DFT results

MgZnO₂ (Pmc21) with 6.25% of the Zn sites occupied by Sn (1.3×10²¹ cm⁻³) (periodically doped ordered alloy, neutral impurities, r2SCAN cell parameters from before doping, excluding SOC) was studied in LAK on r2SCAN geometries (remark: not checked against measurements), where its calculated mean energy of the Sn s level in the gap (above the valence band edge) equals 1.71 eV, its calculated bottom of the Sn s level in the gap (above the valence band edge) equals 1.50 eV, its calculated top of the Sn s level in the gap (above the valence band edge) equals 1.77 eV, its filling of the Sn s level in the gap equals 100 % and its share on Sn of the Sn s level in the gap equals 28 %.